Calculated properties

elemental silicon-I, Hf_{i} center, charge +2, spin 1, about C3v symmetry, nucleus: Si with 4 Si at 2.35 to 2.36 Å, 5.96 Å from the atom with the most spin, mean of 3 alike by DD-PBE0 on HSE06 geometries (remark: the ground state is unsure; the isotropic part lacks core polarization) → isotropic hyperfine interaction with the ²⁹Si nucleus -6.98 MHz, b(²⁹Si) (A∥ = a + 2b) -0.31 MHz